LDA gives a free-standing 2D crystal of strontium thallium oxide (SrTl$_{2}$O$_{2}$) [No. 166] (2 layers thick) an electron affinity (EA) of 3.43 eV.
r2SCAN gives ordered RbI$_{1.75}$Cl$_{0.25}$ [No. 38] an effective mass of electrons of 0.84 m0.
rVV10 predicts that the point defect Sb$_{\mathrm{Ta}}$ (next to 3 Se and 3 Te) in Se$_{3}$TaTeW [No. 156] (1 out of 8) (remark: doubtful: the cells may differ in a second way, such as a distortion that only some of them made, so their differences needn't come from the stated change) has a DOS near E$_{F}$ (about ±0.4 eV) of 0.386 states/eV per atom.
HSE06 predicts that Au$_{2}$SbTe(11-20) [No. 166] (thickness t = 6.1 Å) has a computed E$_{gap}$ of 0.00 eV.
HSE06 predicts that the (10-10) facet of barium hafnium sulfide (BaHfS$_{3}$) [No. 167] (thickness t = 4.1 Å) has a ⟨d$_{NN}$⟩ of 2.500 Å, a slab thickness d between the centres of the outermost atoms of 3.332 Å and a smallest interatomic separation of 2.323 Å.
PBEsol gives the point defect K$_{\mathrm{Sr}}$ in strontium cobalt palladium nitride (Sr$_{2}$CoPdN) [No. 123] (1 out of 12) a ΔE$_{sub}$ of 1.91 eV.
Measurements on Al2Se3 (defect wurtzite, P63mc) find a density of 3.91 g/cm³. HSE06 predicts that Al2Se3 [I41md] has a mass density of 3.461 g/cm^3, a ⟨d$_{NN}$⟩ of 2.368 Å, a lattice parameter a of 7.088 Å, a unit cell dimension c of 11.11 Å and a mean Al–neighbor distance (4 nearest neighbors) of 2.410 Å.
optB88-vdW gives CoInSn [P4/mbm] (remark: doubtful: it includes the strain energy of another functional's geometry) an E$_{form}$ of -0.01 eV atom⁻¹.
rVV10 predicts that a sheet of Hf3SnS8 [P2/m] (2 layers) has an effective mass of electrons of 0.33 m0.
r2SCAN gives BaP$_{2}$Sb [No. 12] a mass density of 4.752 g/cm^3, a ⟨d$_{NN}$⟩ of 2.555 Å, a lattice parameter a of 10.10 Å, a unit-cell parameter b of 7.818 Å, a unit cell dimension c of 6.179 Å and a β (conventional cell) of 113.2 deg.
EV93 gives Al$_{4}$CdP$_{3}$SbSe [No. 6] a hole eff. mass (directional harmonic avg.) of 0.346 m0.
HSE06 predicts that the point defect Hg$_{\mathrm{Al}}$ (site 1 of 3) in scandium aluminum nitride (ScAl$_{2}$N$_{3}$) [No. 187] (1 out of 12) has a computed largest spacing between adjacent energy levels near the Fermi level of 1.863 eV, a computed E$_{LUMO}$ − E$_{HOMO}$ of 1.046 eV, a cell spin magnetic moment of 1 μ_B and a highest spin moment of any atom of 0.197 μ_B.
r²SCAN+rVV10 gives AsCaMg$_{2}$Sb(11-20) [No. 156] (thickness t = 9.0 Å) (remark: doubtful: it includes the strain energy of another functional's geometry) a surface energy σ of 0.86 J m-2.
MACE-MPA-0 (machine-learned potential) predicts that the point defect Cl$_{\mathrm{Se}}$ (site 1 of 3) in lanthanum bismuth selenide (La$_{6}$BiSe$_{5}$) [No. 12] (1 out of 15) has a ΔE$_{sub}$ of 0.74 eV.
r²SCAN+SOC gives the Pt-Cu compound Pt$_{2}$Cu [No. 63] an E$_{form}$ of -0.11 eV atom⁻¹.
BEEF-vdW gives AlGa$_{2}$P$_{3}$Si$_{3}$ [No. 8] a mean atomic volume of 20.8 A^3/atom.
PBEsol gives the point defect Bi$_{\mathrm{Ge}}$ in platinum germanide (Pt$_{2}$Ge) [No. 139] (1 out of 8) a DOS near E$_{F}$ (about ±0.4 eV) of 0.289 states/eV per atom.
r²SCAN+D3(BJ)-ATM predicts that the (11-20) surface of NaLiCuF6 [P312] (7.5 Å film) has an electron affinity (EA) of 7.93 eV.
r2SCAN gives the point defect Ge$_{\mathrm{Si}}$ (next to 8 Mo and 2 Si) in tetragonal Mo$_{5}$Si$_{3}$ (1 out of 18) a DOS near E$_{F}$ (about ±0.4 eV) of 0.611 states/eV per atom.
HSE06 predicts that ordered Hf$_{0.6}$Zr$_{0.4}$C(110) [No. 139] (thickness t = 9.3 Å) (remark: doubtful: it includes the strain energy of another functional's geometry) has a surface energy σ of 1.83 J m-2.
PBEsol predicts that the Nb-Mo compound NbMo$_{2}$ [No. 227] has an E$_{form}$ of 0.11 eV atom⁻¹.
PBEsol predicts that the (100) facet of manganese gallium germanide (Mn$_{2}$GaGe) [No. 107] (thickness t = 4.1 Å) (remark: doubtful) has a surface energy σ of 2.07 J m-2.
PBEsol gives the Zr-Ag compound Zr$_{2}$Ag$_{3}$ [No. 139] a DOS near E$_{F}$ (about ±0.4 eV) of 0.477 states/eV per atom.
r2SCAN predicts that Al substituting for Ga in Hf2GaAs3 [P-4m2] (1 in 8) has a ΔE$_{sub}$ of -0.05 eV.